Calculated properties

## Al3AuSc2 (Pmm2, no. 25)
AM05 results
density of states within about 0.2 eV of the Fermi level: 0.582 states/eV per atom

## Cu2S2Se2SiZn (Fmm2, no. 42), -3% biaxial strain in the (001) plane, other dimensions held
HSE06 results
calculated smallest direct gap: 2.265 eV
mean in-plane stress, positive in tension: -5.609 GPa

## O6RuScSr2 (Fm-3m, no. 225), on the lattice of Ba2ScRuO6
r²SCAN results
lowest optical phonon at the zone centre (negative if imaginary): -110.6 cm⁻¹

## Mg3STe2 (Imm2, no. 44)
r²SCAN results
volume: 30 Å³ per atom

## AuPd4 (Immm, no. 71), +1.5% biaxial strain in the (010) plane
r2SCAN+SOC results
density of states within about 0.2 eV of the Fermi level: 1.639 states/eV per atom

## Ba2F6Zn (P-3m1, no. 164), +1.5% uniaxial strain along [0001]
PBEsol results
lowest optical phonon at the zone centre (negative if imaginary): -60.50 cm⁻¹
mean electronic relative permittivity: 2.767
long-wavelength refractive index (mean over directions): 1.663
birefringence (extraordinary less ordinary index): -0.003

## BaCaZn (P4/nmm, no. 129)
HSEsol+SOC results
volume: 36 Å³ per atom

## AlGaN2 (P4/mmm, no. 123), at 6 GPa
PET-OMat-S (machine-learned potential) results
volume: 9 Å³ per atom

## CuInMg2Se4 (I-42m, no. 121)
GW (G0W0 from HSE06) results
calculated band gap: 2.0 eV

## AcBrS (P4/nmm, no. 129)
HSE12s results
calculated band gap: 4.1 eV

## Br5ClGaLuRb2 (P1, no. 1)
r²SCAN results
mean electronic relative permittivity: 3.278
long-wavelength refractive index (mean over directions): 1.810

## Cl3Sn (C2/m, no. 12)
SOGGA11-X results
calculated band gap: 5.6 eV

## N4Zr3 (R-3m, no. 166)
r²SCAN results
lowest optical phonon at the zone centre (negative if imaginary): 79.86 cm⁻¹
mean lattice thermal conductivity at 300 K: 6.651 W/(m K)
lattice thermal conductivity across the c axis at 300 K: 7.257 W/(m K)
lattice thermal conductivity along the c axis at 300 K: 5.439 W/(m K)
mean lattice thermal conductivity at 300 K with a single isotope of each element: 6.705 W/(m K)

## Au2SbSn (R-3m, no. 166)
AM05 results
density of states within about 0.2 eV of the Fermi level: 0.463 states/eV per atom
mean Fermi velocity: 10.17 10⁵ m/s

## Ni3PdSi8 (Pm-3m, no. 221)
PET-OMat-S (machine-learned potential) results
formation energy: -0.3 eV per atom

## LaNi4Zn2 (I4/mmm, no. 139)
PBEsol results
elastic constant C33: 193.7 GPa
elastic constant C44: 46.04 GPa
Poisson's ratio (Hill average): 0.345
longitudinal speed of sound in a polycrystal: 4.702 km/s
transverse speed of sound in a polycrystal: 2.287 km/s
elastic Debye temperature: 318.5 K